DFT results

Within SCAN, B2CaCu3 [P6/mmm, no. 191] (remark: doubtful: it includes the strain energy of another functional's geometry) is found to have a formation energy of 0.14 eV/atom.
AgGaSr2 [P4/mmm, no. 123] was studied in hybrid DFT (HSE06) (remark: doubtful: it includes the strain energy of another functional's geometry), where its formation energy equals -0.25 eV/atom.
InGa5P6 [P31m] was studied in DFT (LDA) (remark: doubtful: it includes the strain energy of another functional's geometry), where its formation energy equals -0.37 eV/atom.
AuLa2Pt [Amm2, no. 38] was studied in DFT (PBEsol), where its formation energy equals -0.94 eV/atom.
Within hybrid DFT (HSE06), Cd2Mg3S2Se4Zn [P1, no. 1] is found to have a formation energy of -1.13 eV/atom.
In4S2Se3 [C2/m, no. 12] was studied in BEEF-vdW, where its formation energy equals -0.49 eV/atom.
Pt2Se5TeTi [Cm, no. 8] was studied in rVV10, where its formation energy equals -0.50 eV/atom.
AgCu2PS4 [Pmn2_1, no. 31] was studied in DFT (PBEsol), where its formation energy equals -0.29 eV/atom.
Within optB88-vdW, AlC2W [P3m1, no. 156] is found to have a formation energy of 0.19 eV/atom.
Within DFT (r2SCAN), C4HgMgN4S4 [I-4, no. 82] is found to have a formation energy of -0.11 eV/atom.
Mg4CdTe5 [R3m] was studied in r²SCAN+SOC (remark: doubtful: it includes the strain energy of another functional's geometry), where its formation energy equals -0.95 eV/atom.
Within SG4, Cd2S3Zn [Cmc2_1, no. 36] (remark: doubtful: it includes the strain energy of another functional's geometry) is found to have a formation energy of -0.62 eV/atom.
Within DFT (PBEsol), TaZr4TiN6 [P4mm] is found to have a formation energy of -1.76 eV/atom.
AlGaNa2S4 [I-42m, no. 121] was studied in DFT (r2SCAN), where its formation energy equals -1.25 eV/atom.
Cs2I4InNa [P2/m, no. 10] was studied in DFT (r2SCAN), where its formation energy equals -1.47 eV/atom.
Si4GePt3 [R3] was studied in LAK (remark: doubtful: it includes the strain energy of another functional's geometry), where its formation energy equals -0.10 eV/atom.
Within OFR2, Ag3Au2Mg3 [P-62m, no. 189] (remark: doubtful: it includes the strain energy of another functional's geometry) is found to have a formation energy of -0.30 eV/atom.
Sr2Ta2O7 [C2/m] was studied in DFT (r2SCAN), where its formation energy equals -3.22 eV/atom.
AgCuGeS4Zn [I-4, no. 82] was studied in GAM, where its formation energy equals -0.33 eV/atom.
Within r²SCAN+SOC, AgTaWMo [Cmm2] is found to have a formation energy of 0.27 eV/atom.
AsBi2Se2 [C2/m, no. 12] was studied in r²SCAN+D4 (remark: doubtful: it includes the strain energy of another functional's geometry), where its formation energy equals -0.28 eV/atom.
Within rVV10, AgAlNi2O4 [I-42m, no. 121] (remark: doubtful: it includes the strain energy of another functional's geometry) is found to have a formation energy of -1.33 eV/atom.
Within DFT (r2SCAN), RbK3Tl2I6 [C2] is found to have a formation energy of -1.51 eV/atom.
Within DFT (LDA), As6GaIn5 [P3m1, no. 156] (remark: doubtful: it includes the strain energy of another functional's geometry) is found to have a formation energy of -0.20 eV/atom.
Within SevenNet-0 (machine-learned potential), InTi3Zn2 [P4/mmm, no. 123] is found to have a formation energy of -0.22 eV/atom.
Br6GeNa2Sn [R3, no. 146] was studied in hybrid DFT (HSE06), where its formation energy equals -1.13 eV/atom.
Within DFT (r2SCAN), Cd2AlAsN4 [Pmn21] is found to have a formation energy of -0.24 eV/atom.
CsS2Sb [R-3m, no. 166] was studied in MACE-MPA-0 (machine-learned potential), where its formation energy equals -0.64 eV/atom.
Within hybrid DFT (HSE06), AgAuSc [I4mm, no. 107] is found to have a formation energy of -0.63 eV/atom.
Sc2SeTe [R-3m] was studied in SCAN+rVV10 (remark: doubtful: it includes the strain energy of another functional's geometry), where its formation energy equals -1.52 eV/atom.
MgOSc2 [R-3m, no. 166] was studied in DFT (PBEsol), where its formation energy equals -1.55 eV/atom.
Pb7Se6Te [R3m, no. 160] was studied in DFT (r2SCAN), where its formation energy equals -0.47 eV/atom.